DFT results

Crystal & Space group & Functional & Mean distance between the potassium site and the 9 closest atoms [Å] \\
\hline
KHCl2 & P2_1/m, No. 11 & rev-vdW-DF2 & 3.171 \\